Calculated properties

crystal, symmetry, system, theory, average displacement of first-nearest-neighbor atoms away from the defect site [angstrom], largest host-atom relaxation distance [angstrom]
Ta4CN, C2/m, "neutral missing Ta atom (VTa) (next to 1 C and 2 N), supercell of 36 atoms", r²SCAN, 0.057, 0.073
AgCu3In, P-1, "neutral Cu-on-In antisite, 30-atom cell", PBEsol, -0.066, 0.179
Cd3Hg3SeTe5, P1, "neutral Hg vacancy (next to 4 Te), 24-atom cell", r²SCAN, -0.251, 0.303
Sn2Ge3Si7, Pm, "neutral Si vacancy (site 1 of 7), 24-atom cell", r²SCAN, -0.361, 0.949